An In atom (bonded to 6 O; 3.66 Å from the defect) at interstitial H (charge -1; as H on metal; nearest metals Zn at 1.8 Å, In at 1.8 Å, In at 2.6 Å, In at 3.2 Å and Ga at 3.3 Å) in non-crystalline InGaZnO4 was studied in HSE06 on r2SCAN geometries (remark: such values missed their lab check, which had only other elements; a learned potential made the glass; usually not the lowest form at this charge; includes a lasting rearrangement of the glass), where its quadrupole coupling C_Q of ¹¹⁵In equals -338 MHz.
Within LAK on r2SCAN geometries, an In atom (neighbours O at 2.10, 2.13, 2.15, 2.17 and 2.44 Å; nearest metal Zn at 2.90 Å; 2.28 Å from the defect) at an O vacancy (charge +2; the missing O was bonded to 4 In; nearest metals In at 2.3 Å, In at 2.4 Å, In at 2.5 Å, In at 2.6 Å and In at 3.6 Å) in amorphous 3:1:1 indium-gallium-zinc oxide (remark: such values missed their lab check, which had only other elements; a learned potential made the glass) is found to have a quadrupole coupling C_Q of ¹¹⁵In of -214 MHz and a field-gradient asymmetry η of 0.40.
An In atom (bonded to 6 O at 2.15 to 2.27 Å) in amorphous In-Ga-Zn oxide (In:Ga:Zn = 2:1:1) (defect-free, quenched sample 7) was studied in LAK on r2SCAN geometries (remark: such values missed their lab check, which had only other elements; a learned potential made the glass), where its quadrupole coupling C_Q of ¹¹⁵In equals -139 MHz.
Within HSE06 on r2SCAN geometries, an In atom (bonded to 4 O; to 5 O without the defect; 2.46 Å from the defect) at an O vacancy holding one H (charge -1; as H on metal; the missing O was bonded to 3 In and 1 Zn; nearest metals In at 1.7 Å, In at 2.1 Å, In at 2.5 Å, In at 2.7 Å and Zn at 3.7 Å) in amorphous In-Ga-Zn oxide (In:Ga:Zn = 3:1:2) (remark: such values missed their lab check, which had only other elements; a learned potential made the glass; it may ionize in a larger cell; metals trap two of the electrons, and in HSE06 such forms are almost never as stable as charge +1) is found to have a quadrupole coupling C_Q of ¹¹⁵In of -311 MHz.
Within r²SCAN, an In atom (bonded to 5 O at 2.02 to 2.27 Å) in non-crystalline In2O3 (pristine, quenched model 2) (remark: such values missed their lab check, which had only other elements; a learned potential made the glass) is found to have a quadrupole coupling C_Q of ¹¹⁵In of 160 MHz and a field-gradient asymmetry η of 0.19.
Within LAK on r2SCAN geometries, an In atom (bonded to 6 O at 2.09 to 2.26 Å) in amorphous 10:1:1 indium-gallium-zinc oxide (pristine, quenched model 3) (remark: such values missed their lab check, which had only other elements; a learned potential made the glass) is found to have a quadrupole coupling C_Q of ¹¹⁵In of 147 MHz.
An In atom (bonded to 5 O; 3.80 Å from the defect) at an O vacancy holding one H (charge +1; as H on metal; the missing O was bonded to 2 In, 1 Ga and 1 Zn; nearest metals Ga at 1.7 Å, In at 2.1 Å, In at 2.6 Å, Zn at 2.6 Å and Ga at 3.7 Å) in amorphous 1:3:2 indium-gallium-zinc oxide was studied in HSE06 on r2SCAN geometries (remark: such values missed their lab check, which had only other elements; a learned potential made the glass; the sign means little, as η is near 1), where its quadrupole coupling C_Q of ¹¹⁵In equals -273 MHz.